Calculated properties

We ran DFT-HSE06 on K6Au2Se3S (R3) and found that its computed bandgap is 3.2 eV.
We ran DFT-r2SCAN on ScGd3O (Pm-3m) (+2.4% (001) biaxial strain) (remark: not the ground state) and found that its computed bandgap is 0.0 eV.